{"formula": "NiFeMn₂", "sg": "Pmm2", "case": "4 GPa", "xc": "OFR2", "computed band gap Eg [eV]": 0.0}
{"formula": "W3S5Se", "sg": "P3m1", "xc": "GFN1-xTB (tight binding)", "remark": "doubtful: it relaxed to a cell whose proportions differ from the given one's by over 8%", "electron effective mass [mₑ]": 0.60}
{"formula": "AuPt₂Hf", "sg": "I4/mmm", "xc": "r2SCAN+D3(BJ)-ATM", "DOS within ~0.2 eV of EF [states/eV per atom]": 0.275, "Fermi-surface average of vF [10⁵ m/s]": 7.154}
{"formula": "CuAu₂", "sg": "C2/m", "xc": "HSE06 hybrid DFT", "DOS within ~0.4 eV of EF [states/eV per atom]": 0.243}
{"formula": "V₂PtS₄Se₂", "sg": "C2/m", "xc": "rVV10", "E_f [eV/atom]": -0.7}
{"formula": "In2Ga2N3As", "sg": "Cm", "xc": "rSCAN", "DOS within ~0.4 eV of EF [states/eV per atom]": 0.104}
{"formula": "Si3Ge3N8", "sg": "R-3m", "xc": "r2SCAN meta-GGA", "mass per unit volume [g/cm3]": 5.419, "mean nearest-neighbor separation [Å]": 1.834, "lattice parameter a [Å]": 5.642, "c lattice constant [Å]": 13.81, "average Si-site bond length (first coordination sphere) [Å]": 1.845}
{"formula": "Na3Cd2Cl7", "sg": "I4/mmm", "xc": "DFT (PBEsol)", "E_f [eV/atom]": -1.4}